Simulation summary

formula & space group & functional & field gradient Vzz (Cs) [×10²¹ V/m²] & field gradient's asymmetry (Cs) & quadrupole coupling size (Cs) [MHz] & highest NQR line (Cs) [MHz] & field gradient Vzz (Rb) [×10²¹ V/m²] & field gradient's asymmetry (Rb) \\
\hline
CsRbGeI$_4$ & I4mm, tetragonal & r2SCAN+rVV10 & -0.82 & 0.00 & 0.068 & 0.015 & -1.05 & 0.00 \\